First-principles data

ordered Mg<sub>0.5</sub>Hg<sub>0.5</sub>O (space group R-3m) was studied in G0W0 from r²SCAN (with r²SCAN's spin-orbit coupling added), where its smallest direct bandgap in single-shot GW (G₀W₀) with spin–orbit effects equals 3.98 eV and its calculated energy of the minimum direct gap above E<sub>g</sub> in G₀W₀ with SO coupling equals 0.54 eV.
Within G0W0 from r²SCAN (with r²SCAN's spin-orbit coupling added), RbLu<sub>2</sub>ScO<sub>5</sub> (space group R3m) is found to have a smallest direct bandgap in single-shot GW (G₀W₀) with spin–orbit effects of 5.64 eV and a calculated energy of the minimum direct gap above E<sub>g</sub> in G₀W₀ with SO coupling of 0.11 eV.
Within G0W0 from r²SCAN (with r²SCAN's spin-orbit coupling added), BaHfWO6 (space group P312) is found to have a smallest direct bandgap in single-shot GW (G₀W₀) with spin–orbit effects of 5.33 eV and a calculated energy of the minimum direct gap above E<sub>g</sub> in G₀W₀ with SO coupling of 0.00 eV.
elpasolite Cs<sub>2</sub>NaYBr<sub>6</sub> was studied in G0W0 from r²SCAN (with r²SCAN's spin-orbit coupling added), where its smallest direct bandgap in single-shot GW (G₀W₀) with spin–orbit effects equals 7.07 eV and its calculated energy of the minimum direct gap above E<sub>g</sub> in G₀W₀ with SO coupling equals 0.00 eV.